## HfZrTi2Si3Ge (Pm)
LDA results
remark: doubtful: it includes the strain energy of another functional's geometry
energy relative to the composition-weighted average of HfTi3Si3Ge and HfZr3Si3Ge in their Pm forms: 16.76 meV per atom